Calculated properties

SrB2C2 in I4/mcm was studied in r2SCAN, where its density equals 3.72 g/cm³, its energy above competing phases equals 6 meV/atom and its cohesive energy equals 6.25 eV/atom.
Within r2SCAN, MgScTa2N4 in P-3m1 is found to have a density of 9.58 g/cm³, an energy above competing phases of 30 meV/atom and a states at Fermi level of 0.29 per eV per atom.
CaAlAs in P4/nmm was studied in r2SCAN+rVV10, where its volume equals 24.8 Å³ per atom.
Within r2SCAN, Fe2Au3B in P2_1/m is found to have a volume of 13.7 Å³ per atom.
Within r2SCAN, NiTiTe2 in P3m1 is found to have a net moment of 0.00 μB per atom.
Within HSE06, Ca4HfN4 in P-1 is found to have a theoretical least direct gap of 2.28 eV and a theoretical band gap with spin-orbit coupling of 2.15 eV.
Within r2SCAN, the (110) MnAuHg surface in I4mm is found to have a work function of 4.56 eV.
Within r2SCAN, Ba3Ca2Si2N6 in C2/c is found to have an energy of formation of -1.23 eV per atom.
MnZn7In15Sn8BiSb32 in P1 was studied in r2SCAN+rVV10 (remark: the magnetic order is undecided), where its net moment equals 0.00 μB per atom.
Ti3Ru6AlSi2 in Immm was studied in r2SCAN, where its shear modulus equals 126 GPa and its Young's modulus equals 323 GPa.
The (010) surface of NiB in Cmcm was studied in PET-MAD, on structures that it relaxed and DFT didn't (remark: on (010), next to B and Ni), where its energy of H2's fragments side by side by a learned potential, which relaxed the structures equals 0.11 eV.
La2Hf2O7 pyrochlore was studied in HSE06, where its theoretical least direct gap equals 6.00 eV.
Within HSE06, Y2MgGeO6 in P2_1/c is found to have a theoretical least direct gap of 6.77 eV, a density of 5.65 g/cm³ and an energy above competing phases of 15 meV/atom.
Ga2AlIrO6 in P2_1/m (carriers: electrons) was studied in HSE06 with spin-orbit coupling where it matters, over all directions, where its mean electron mass equals 0.36 electron masses.
Within r2SCAN, CuAu3Al2 in Pmc2_1 is found to have a density of 12.73 g/cm³, an energy above competing phases of 9 meV/atom, a cohesive energy of 3.87 eV/atom and a states at Fermi level of 0.22 per eV per atom.
Nitrogen at the oxygen position in BiRhWO6 in P3 was studied in the study of a defect (r2SCAN, against HSE06's band edges), where its defect's formation energy in mid-gap, under the growth that favours it equals 2.74 eV.